## In3P2As in I-4m2
r²SCAN results
formation energy: -0.37 eV atom⁻¹

## Ir4Co3Ni3 in P4/mmm, 1 + 1 superlattice
rev-vdW-DF2+SOC results
remark: doubtful
magnetic moment per atom: 0.44 μ_B/atom